amorphous mixed oxide of indium, gallium and zinc in the atomic proportions 2:1:1, O atom (bonded to 1 In, 2 Ga and 1 Zn; 3.08 Å from the defect) at interstitial H (charge +1; as a hydroxyl; nearest metals Ga at 2.3 Å, In at 2.6 Å, In at 2.8 Å, Ga at 3.1 Å and In at 3.2 Å) by HSE06 on r2SCAN geometries (remark: such values missed their lab check; a learned potential made the glass; includes a lasting rearrangement of the glass) -> C_Q(¹⁷O) -3.17 MHz